1. ZrTiRe4 (space group P63mc): DFT (LDA) (remark: doubtful: it includes the strain energy of another functional's geometry) excess enthalpy over a mechanical mixture of P63/mmc ZrRe₂ and P63/mmc TiRe₂ 4.127 meV/atom